First-principles data

| Formula | Space group | Method | Color coordinate L* | a* | CIE b* | Chroma (C*ab) |
|---|---|---|---|---|---|---|
| Hf4ZrZn intermetallic | P4/mmm | r2SCAN | 77 | 0.00 | 3 | 3 |
| ordered Sc3GeTe1.5Se0.5 | C2/m | r2SCAN | 68 | 4 | 2 | 5 |